compound	method	remark	electronic reaction energy ΔEr [eV]	reaction free energy at 200 °C with each gas at 1 bar [eV]	reaction free energy at 300 °C with each gas at 1 bar [eV]	reaction free energy at 400 °C with each gas at 1 bar [eV]
reaction Ni(CO)4(g) + 2 Si2H6(g) → NiSi2(s) + 4 CO(g) + 2 H2(g) + 2 SiH4(g), per Ni(CO)4 consumed	RPBE//rev-vdW-DF2	this method missed its lab check, putting depositions too far uphill	1.46	-1.65	-2.23	-2.81
reaction 12/13 ZrAl3(s) + AlH3(N(CH3)3)(g) → 9/13 Al4C3(s) + AlN(s) + 12/13 ZrC(s) + 6 H2(g)	r2SCAN+rVV10//rev-vdW-DF2	this method missed its lab check, putting depositions too far uphill	-2.85	-6.42	-6.94	-7.49